First-principles data

CaIn2P2 (space group P63/mmc), P vacancy / r2SCAN with HSE06 band edges / transition level above valence band (+1/0) 0.24 eV / transition level below conduction band (+1/0) 0.88 eV / transition level above valence band (0/-1) 0.43 eV / transition level below conduction band (0/-1) 0.69 eV / transition level above valence band (-1/-2) 0.91 eV / transition level below conduction band (-1/-2) 0.21 eV
C<sub>11</sub>H<sub>10</sub>Cu<sub>2</sub>I<sub>2</sub>N<sub>2</sub>S (space group P-1), O<sub>N</sub>, 2i site at (0.13, 0.42, 0.38) / DD-RSH-CAM / transition level above valence band (+1/0) 1.77 eV / transition level below conduction band (+1/0) 2.56 eV / transition level above valence band (0/-1) 4.13 eV / transition level below conduction band (0/-1) 0.20 eV
CaO2 (space group C2/c), N on O's site / DFT-HSE06 / transition level above valence band (+1/0) 1.35 eV / transition level below conduction band (+1/0) 3.96 eV / transition level above valence band (0/-1) 3.15 eV / transition level below conduction band (0/-1) 2.15 eV
Sr5Ge2N6 (space group C2/c), Sb on Ge's site / r2SCAN with HSE06 band edges (remark: further charges may be stable) / transition level above valence band (+1/-1) 2.07 eV / transition level below conduction band (+1/-1) 0.44 eV